First-principles data

* Pd$_2$AgSn (space group Fm$\bar{3}$m, no. 225): RPA@r²SCAN formation energy -0.45 eV per atom
* SnGeS$_4$ (space group P222$_1$, no. 17), 2 + 2 superlattice: r2SCAN formation energy -0.41 eV per atom
* Zr4RhFe (space group I422): LAK (remark: doubtful: it includes the strain energy of another functional's geometry) formation energy -0.13 eV per atom
* MgZnC3 (space group P2/m), 1 + 1 superlattice: vdW-DF2 formation energy 0.09 eV per atom
* Mg$_4$Ta$_2$Pd$_3$Pt$_3$ (space group P4/mmm, no. 123), 1 + 1 superlattice: PBEsol formation energy -0.67 eV per atom
* Ba$_2$Cu$_2$AsSb (space group Pmma, no. 51): PBEsol formation energy -0.73 eV per atom
* Co2PtPdCuSi (space group P-4m2), 2 + 2 superlattice: PBEsol formation energy 0.04 eV per atom
* Hf3Al (space group Pmmn): rMS-RPBEl (remark: doubtful: it includes the strain energy of another functional's geometry) formation energy -0.21 eV per atom